Calculated properties

Compound  Symmetry  Functional  Energy of mixing from InO and AlO in the I4/mmm structure [meV/atom]
AlInO2  I4mm  WC  -36.29